DFT results

Q: What does PET-MAD-S 1.6 (machine-learned potential) give for a substitutional Bi impurity at the Ge site (Bi_Ge) in monoclinic C₄GeSi₄Sn (Cm, monoclinic) (sublattice concentration 1/5)?
A: The substitution energy is 2.01 eV.

Task: estimate the DFT-PBEsol result for a substitutional Ge impurity at the Si site (Ge_Si) in hexagonal Si₂W (sublattice concentration 1/18).
Answer: substitution energy 0.79 eV

Q: What does r²SCAN+D3(BJ) give for F substituting for B in Pt2B (P63/mmc) (1 in 8)?
A: The substitution energy is 1.01 eV.

Task: estimate the PET-MAD-S 1.6 (machine-learned potential) result for a substitutional Zn impurity at the Mg site (Zn_Mg) in tetragonal AgLaMgY (P4mm, tetragonal) (sublattice concentration 1/8).
Answer: substitution energy -0.36 eV

Task: estimate the optB86b-vdW result for a substitutional Cr impurity at the Mn site (Cr_Mn) in cubic Mn₂W (Fd3̄m, cubic) (sublattice concentration 1/16) (remark: doubtful: it includes the strain energy of another functional's geometry).
Answer: substitution energy 0.29 eV

Q: What does SOGGA give for a substitutional B impurity at the C site (B_C) in tetragonal CLaRu₂Zn₂ (P4/mmm, tetragonal) (sublattice concentration 1/4) (remark: doubtful: it includes the strain energy of another functional's geometry)?
A: The substitution energy is -0.43 eV.

Q: What does DFT-HSE06 give for a substitutional Zn impurity at the Ga site (Zn_Ga) in hexagonal GaIr₃Y₂ (P6₃/mmc, hexagonal) (sublattice concentration 1/6)?
A: The substitution energy is 0.96 eV.

Q: What does r²SCAN+D3(BJ) give for a substitutional Te impurity at the Se site (Te_Se) (site 4 of 4) in hexagonal Mo₃Se₈Ta (P6̄m2, hexagonal) (sublattice concentration 1/24)?
A: The substitution energy is 0.70 eV.

Task: estimate the r²SCAN+rVV10 result for a substitutional Pb impurity at the In site (Pb_In) in monoclinic InNbO₄ (C2/m, monoclinic) (sublattice concentration 1/6) (remark: doubtful: it includes the strain energy of another functional's geometry).
Answer: substitution energy 2.91 eV

Task: estimate the DFT (LDA) result for a substitutional In impurity at the Hg site (In_Hg) in monoclinic Cu₂GeHgSe₂Te₂ (C2, monoclinic) (sublattice concentration 1/4) (remark: doubtful: it includes the strain energy of another functional's geometry).
Answer: substitution energy -0.08 eV

Task: estimate the MACE-MPA-0 (machine-learned potential) result for a substitutional Ba impurity at the Nb site (Ba_Nb) in tetragonal IrNb (P4/mmm, tetragonal) (sublattice concentration 1/16).
Answer: substitution energy 4.76 eV

Task: estimate the rVV10 result for a substitutional Sb impurity at the Sn site (Sb_Sn) in trigonal Pt₂S₄Se₂Sn (P3m1, trigonal) (sublattice concentration 1/4).
Answer: substitution energy 0.78 eV

Q: What does DFT-r2SCAN give for a substitutional Ge impurity at the Bi site (Ge_Bi) (12-fold site) in monoclinic Bi₅In₅Sn₂ (C2/m, monoclinic) (sublattice concentration 1/15) (remark: doubtful: it includes the strain energy of another functional's geometry)?
A: The substitution energy is 0.68 eV.

Task: estimate the MACE-MPA-0 (machine-learned potential) result for boron incorporated on the zinc sublattice (4-fold site) in Zn2HfO4 (No. 74) (substitution level 1/8).
Answer: substitution energy 1.28 eV

Task: estimate the DFT-r2SCAN result for H substituting for O in Ni2GeO4 (Fd-3m) (1 in 16).
Answer: substitution energy 3.85 eV

Q: What does PET-OMAD-S (machine-learned potential) give for a substitutional Ag impurity at the Zn site (Ag_Zn) (6-fold site) in rhombohedral Ca₃PtZn₈ (R3̄m, rhombohedral) (sublattice concentration 1/32)?
A: The substitution energy is -0.02 eV.

Q: What does r²SCAN+rVV10 give for a substitutional Ag impurity at the Rh site (Ag_Rh) in cubic Hf₂RhRu (Fm3̄m, cubic) (sublattice concentration 1/8)?
A: The substitution energy is 2.11 eV.

Q: What does DFT-r2SCAN give for a substitutional La impurity at the Ca site (La_Ca) in tetragonal Al₅CaRh (P4/mmm, tetragonal) (sublattice concentration 1/4) (remark: doubtful)?
A: The substitution energy is -0.61 eV.

Task: estimate the DFT-PBEsol result for a substitutional Si impurity at the Ge site (Si_Ge) (5-fold site) in orthorhombic Ca₂Ge₃Ir₄Zn (C222, orthorhombic) (sublattice concentration 1/9).
Answer: substitution energy -0.85 eV

Task: estimate the r²SCAN+D3(BJ) result for a substitutional Ra impurity at the La site (Ra_La) in a sheet of ILaTl (sublattice concentration 1/8) (remark: doubtful: it includes the strain energy of another functional's geometry).
Answer: substitution energy 0.28 eV

Q: What does PET-MAD-S 1.6 (machine-learned potential) give for a substitutional Si impurity at the Ge site (Si_Ge) in trigonal Ca₃Ge₂In₃Ir (P31m, trigonal) (sublattice concentration 1/6)?
A: The substitution energy is 0.39 eV.

Task: estimate the DFT-PBEsol result for P substituting for Se in CdZn5SeTe5 (P3m1) (1 in 4).
Answer: substitution energy 1.69 eV

Q: What does DFT (LDA) give for a substitutional Mg impurity at the Nb site (Mg_Nb) in layered LiNbO₂ (sublattice concentration 1/8) (remark: doubtful: it includes the strain energy of another functional's geometry)?
A: The substitution energy is 2.03 eV.

Q: What does DFT-PBEsol give for a substitutional Pb impurity at the In site (Pb_In) (site 2 of 2) in monoclinic BGa₄In₂P₇ (Cm, monoclinic) (sublattice concentration 1/4) (remark: doubtful: it relaxed to a cell whose proportions differ from the given one's by over 8%)?
A: The substitution energy is 1.70 eV.

Task: estimate the DFT-r2SCAN result for a substitutional Sn impurity at the In site (Sn_In) (site 1 of 6) in monoclinic In₃P₂Sb (Cm, monoclinic) (sublattice concentration 1/18) (remark: doubtful).
Answer: substitution energy 1.04 eV

Q: What does PET-OMat-S (machine-learned potential) give for Nb substituting for Pd in L12 PdCu3 (Pm-3m) (1 in 8)?
A: The substitution energy is 1.55 eV.

Task: estimate the r²SCAN+D3(BJ)-ATM result for a substitutional B impurity at the Ge site (B_Ge) (site 2 of 2) in monoclinic ordered Sn₀.₂₅Ge₀.₇₅O₂ (C2, monoclinic) (sublattice concentration 1/6) (remark: doubtful: it includes the strain energy of another functional's geometry).
Answer: substitution energy 0.63 eV

Q: What does MACE-MPA-0 (machine-learned potential) give for a substitutional Cu impurity at the Nb site (Cu_Nb) in Cr3Si-type Nb₃Pt (sublattice concentration 1/24)?
A: The substitution energy is 1.16 eV.

Q: What does r²SCAN+SOC give for I substituting for Te in Sc7Te (Cmcm) (1 in 4) (remark: doubtful: it includes the strain energy of another functional's geometry)?
A: The substitution energy is 1.12 eV.

Q: What does optB88-vdW give for a substitutional Ru impurity at the Mo site (Ru_Mo) in A15 AlMo₃ (sublattice concentration 1/24) (remark: doubtful: it includes the strain energy of another functional's geometry)?
A: The substitution energy is 0.06 eV.

Q: What does DFT (LDA) give for a substitutional Pb impurity at the Ga site (Pb_Ga) in orthorhombic BrGaS (Pmn2₁, orthorhombic) (sublattice concentration 1/8) (remark: doubtful: it includes the strain energy of another functional's geometry)?
A: The substitution energy is 1.87 eV.

Task: estimate the DFT (LDA) result for a substitutional W impurity at the As site (W_As) in cubic AsCu₃S₄ (P4̄3m, cubic) (sublattice concentration 1/4) (remark: doubtful: it includes the strain energy of another functional's geometry).
Answer: substitution energy -0.94 eV